First-principles data

Calculations on VW2MoSi8 (space group P2/m, no. 10) (-2% (010) biaxial strain) with DFT-r2SCAN yield a density of states within about 0.4 eV of the Fermi level of 0.231 states/eV per atom, an energy relative to the unstrained cell of 20.54 meV/atom and a mean in-plane stress, positive in tension of -12.98 GPa.
With AM05, we obtain for ScTiN2 (space group P3m1) a density of states within about 0.4 eV of the Fermi level of 0.271 states/eV per atom.
Calculations on ordered Hf0.5Ti0.5VO4 (space group P2, no. 3) (-0.8% (001) biaxial strain) with DFT-PBE yield a density of states within about 0.4 eV of the Fermi level of 0.390 states/eV per atom, a spin polarisation near the Fermi level of 97.05 %, a largest spin moment on one atom of 1.076 μB, an energy relative to the unstrained cell of 1.436 meV/atom and a mean in-plane stress, positive in tension of -2.221 GPa.
With optB88-vdW, we obtain for W3TaS5Se3 (space group P3m1, no. 156) (fixed W3VS5Se3 cell) a density of states within about 0.4 eV of the Fermi level of 0.227 states/eV per atom.
Calculations on AuNiSn2 (space group P-31m, no. 162) with DFT (LDA) (remark: doubtful) yield a density of states within about 0.4 eV of the Fermi level of 0.448 states/eV per atom.
With DFT-r2SCAN, we obtain for zeta-FeZn13 (+0.8% (001) biaxial strain) a density of states within about 0.4 eV of the Fermi level of 0.264 states/eV per atom.
Calculations on HfTaTiVSi8 (space group Cm, no. 8) (uniaxial [010] strain of +1%) with DFT-PBEsol yield a density of states within about 0.4 eV of the Fermi level of 0.460 states/eV per atom, an energy relative to the unstrained cell of 0.889 meV/atom and a uniaxial stress, positive in tension of 1.947 GPa.
With DFT-PBEsol, we obtain for HfVO4 (space group Pmn21, no. 31) a density of states within about 0.4 eV of the Fermi level of 0.419 states/eV per atom, a largest spin moment on one atom of 0.984 μB and an energy relative to the I-4m2 structure of -1.53 meV/atom.
With DFT-r2SCAN, we obtain for Sr3Ir2O7 (space group Ccce, no. 68) (uniaxial [100] strain of +1%) (remark: doubtful) a density of states within about 0.4 eV of the Fermi level of 0.514 states/eV per atom.
With DFT-PBE, we obtain for Ga2AlN2P (space group P3m1, no. 156) ((0001) biaxial strain, ε_∥ = +1.5%, ε_⊥ = 0) a density of states within about 0.4 eV of the Fermi level of 0.062 states/eV per atom, an energy relative to the unstrained cell of 5.631 meV/atom and a mean in-plane stress, positive in tension of 4.141 GPa.
Calculations on Hf2ZrC3 (space group Fmmm, no. 69) with DFT-PBE yield a density of states within about 0.4 eV of the Fermi level of 0.141 states/eV per atom.
Calculations on Sn3Si3C2Ge4 (space group Pmm2) (+1% biaxial strain in the (100) plane) with DFT (LDA) yield a density of states within about 0.4 eV of the Fermi level of 0.155 states/eV per atom.